Simulation summary

LAK gives YNi2Ge [P63/mmc] (remark: doubtful: it includes the strain energy of another functional's geometry) a ΔHf of -0.51 eV/atom.

DFT (r2SCAN) predicts that SrGaAs [P3m1] has a ΔHf of -0.85 eV/atom.

r2SCAN+D3(BJ) gives SrIBr [Pnma] (remark: doubtful: it includes the strain energy of another functional's geometry) a ΔHf of -2.45 eV/atom.

DFT (r2SCAN) predicts that Mn₂IrSn [F4̄3m] (remark: not the ground state) has a ΔHf of -0.21 eV/atom.

DFT (PBEsol) predicts that Mg₃Pb₂HgS₆ [P3m1] has a ΔHf of -0.82 eV/atom.

DFT (PBEsol) predicts that CaMoO₄ [P2₁/c] has a ΔHf of -2.45 eV/atom. Experiment gives CaMoO4 (tetragonal, I41/a) a formation enthalpy of -1546 kJ/mol (298 K).

DFT (r2SCAN) predicts that NbPd [P4/mmm] has a ΔHf of -0.32 eV/atom.

DFT (LDA) predicts that MgScCu4 [F-43m] (remark: doubtful: it includes the strain energy of another functional's geometry) has a ΔHf of -0.23 eV/atom.

DFT (PBEsol) gives Sn₂GeSi [P6̄m2] a ΔHf of 0.08 eV/atom.

DFT (PBEsol) gives BaAl₂O₄ [Ama2] a ΔHf of -3.09 eV/atom. Experiment gives BaAl2O4 (P63) a formation enthalpy of -2327.6 kJ/mol (298 K).

DFT (PBEsol) predicts that Rb₂K₂Sr₃CaBi₄ [Fmm2] has a ΔHf of -0.69 eV/atom.

PET-MAD-S 1.6 (machine-learned potential) gives CdIn₂PbCl₆ [R3] a ΔHf of -1.19 eV/atom.